Calculated properties

When the neutral W vacancy (V_{W}) (site 5 of 6) in orthorhombic ordered Hf0.5Ti0.5W7 (Cmmm) (32-site supercell) is calculated with vdW-DF2, the density of states within about 0.4 eV of the Fermi energy is 0.617 states/eV per atom.
We ran HISS on the (11-20) surface of MgZn3Se3Te (P3m1) (10.3 Å film) and found that its theoretical minimum vertical band gap is 2.915 eV.
When Au replacing Ge (Au_{Ge}) in argutite (germanium dioxide) (1/8 substitution) is calculated with DFT-HSE06 (remark: doubtful: it includes the strain energy of another functional's geometry), the energy of substitution is 7.68 eV.
We ran DFT-PBEsol on V6Nb (R-3) and found that its theoretical VBM–CBM gap is 0.00 eV.
We ran DFT-PBEsol on tetragonal YZrGe(100) surface (P4/nmm) (film 16.5 angstroms in thickness) and found that its WF is 3.48 eV.
We ran DFT-r2SCAN on hexagonal FeCo3Ni3 (P63/m) and found that its unit cell dimension a is 6.561 Å, its c is 4.026 Å, its ρ is 9.044 g/cm³, its average distance from each atom to its closest neighbor is 2.453 Å and its mean Fe–neighbor distance (12 nearest neighbors) is 2.481 Å.
When In replacing Ge (In_{Ge}) in tetragonal SrPdCuGe2 (I-4m2) (1/10 substitution) is calculated with DFT-HSE06, the density of states within about 0.4 eV of the Fermi energy is 0.357 states/eV per atom.
We ran HISS on triclinic Ba4Au3 (P-1) and found that its theoretical VBM–CBM gap is 0.00 eV.
We ran DFT-r2SCAN on a neutral Zr vacancy (12-fold site) in Zr4MoIn3 (P4/mmm) (32-atom cell) and found that its density of states within about 0.4 eV of the Fermi energy is 0.547 states/eV per atom.
When Ag substituting for Au (next to 2 In and 4 Sn) in Au4InSn5 (C2/m) (1 in 20) is calculated with DFT-r2SCAN, the density of states within about 0.4 eV of the Fermi energy is 0.368 states/eV per atom.
When the (100) surface of Nb2Ti3C5 (C2/m) (4.4 Å film) is calculated with DFT-PBEsol, the density of states within about 0.2 eV of the Fermi energy is 0.645 states/eV per atom.
We ran r²SCAN+SOC on orthorhombic W2Mo2Ir3Pt (Pmm2) and found that its density of states within about 0.4 eV of the Fermi energy is 0.553 states/eV per atom.